Calculated properties

- orthorhombic TlOs2O2Br4 (No. 65): r2SCAN+rVV10 magnetic moment 0.00 μB per atom
- trigonal V2CCl2 (No. 164): r²SCAN transmittance of daylight through a film 200 nm thick 0.00 %, plasmonic quality −ε1/ε2 at 555 nm 0.00, reflectance at 555 nm 30 %, contrast of the reflectance between polarisations at 555 nm 19 points
- Cs2AgNbTe4 (P-1), temperature: 300: r2SCAN+rVV10 lattice thermal conductivity along c at 300 K by the Boltzmann equation in r2SCAN 0.28 W/(m K)
- triclinic Li6Zn2Ta5Sb5O30 (No. 1): r²SCAN bulk modulus 150 GPa